Calculated properties

crystal & space group & case & method & calculated band-gap energy [eV] \\
\hline
ScCl$_{3}$ & R$\bar{3}$ & (0001) plane strained biaxially by +4.5%, remaining dimensions unchanged & HSE06+D3(BJ) & 5.18 \\